{"compound": "Cd4MnS5", "space_group": "Cm", "system": "neutral Cd vacancy (site 1 of 4), 30-atom cell", "method": "DFT-PBEsol", "mean outward displacement of first-shell atoms from the defect site [Å]": -0.062, "maximum host-atom displacement [Å]": 0.228}
{"compound": "IrNiGe2", "space_group": "Pmn21", "system": "(100) surface, 3.6 Å film", "method": "MACE-MPA-0 (machine-learned potential)", "E_surf [J m-2]": 1.03}
{"compound": "orthorhombic Cu3Ni", "space_group": "Pmmm, no. 47", "method": "DFT (LDA)", "average Fermi velocity [10⁵ m/s]": 5.129}
{"compound": "rhombohedral Cl6CrTi", "space_group": "R3, no. 146", "system": "two-dimensional (2D) nanosheet, 1-layer slab", "method": "rev-vdW-DF2", "EA [eV]": 5.32}
{"compound": "SnGeO4", "space_group": "P21/c", "system": "(010) surface, 4.6 Å film", "method": "revPBE", "EA [eV]": 6.15}
{"compound": "orthorhombic GePtSiTi", "space_group": "Pmn21, no. 31", "system": "(100) surface plane, thickness t = 5.5 Å", "method": "DFT-r2SCAN", "remark": "doubtful: it includes the strain energy of another functional's geometry", "E_surf [J m-2]": 1.66}
{"compound": "Cd2HgS2Se", "space_group": "Cm", "system": "neutral Hg interstitial, 36-atom cell", "method": "DFT (LDA)", "maximum host-atom displacement [Å]": 0.790}
{"compound": "Cu2SnS3", "space_group": "Cc", "system": "(010) surface, 17.1 Å film", "method": "DFT-HSE06", "computed energy band gap [eV]": 0.89}